Computed values

LaIr3B2 in P6/mmm, neutral B vacancy, 36-atom cell by DFT (r2SCAN) -> density of states N(E) averaged over approximately E_F ± 0.4 eV 0.369 states/eV per atom
Al₃PAs₂ in P3m1, Te atom occupying a P lattice site, under +1.2% of biaxial strain in the (0001) plane ({111} on the underlying cubic axes), 1 in 4 by PBE0 (remark: doubtful) -> total spin moment per cell 0.500 μ_B, highest spin magnetic moment among all atomic sites 0.004 μ_B
GeSe, Tl atom occupying a Ge lattice site in a sheet, 25% Tl by DFT-PBEsol (remark: doubtful) -> electron work function 4.37 eV
GaAl4P3As2 in Cm, neutral Al vacancy (next to 2 As and 2 P), 30-atom cell by PBEsol+D3(BJ) (remark: doubtful: the moment doesn't fit the electron count, so bands are partly filled on this k-mesh) -> total spin moment per cell 0.653 μ_B, highest spin magnetic moment among all atomic sites 0.186 μ_B
Sr2MgB2S6 in C2/m by DFT-PBE -> theoretical largest eigenvalue gap in the neighborhood of the Fermi level 1.525 eV, theoretical electronic gap between occupied and empty levels 1.525 eV
Al₅Ni₃Fe₂ in C2/m by EAM (force field) -> arithmetic mean of the Voigt and Reuss shear moduli 29.60 GPa, isotropic Young's modulus in the Voigt–Reuss–Hill (VRH) scheme 78.39 GPa, isotropic Poisson ratio (VRH) 0.324, aggregate compressional wave velocity V_P 4.662 km s⁻¹, shear sound speed (polycrystalline) 2.377 km s⁻¹, Debye temperature from elastic wave velocities 333.9 K
SrSi2, (001) film, about 8 Å thick by r²SCAN+D3(BJ) -> electron work function 3.68 eV
Hf₂SnO₆ in C222 by HSE06@PBE -> theoretical band-gap energy 5.40 eV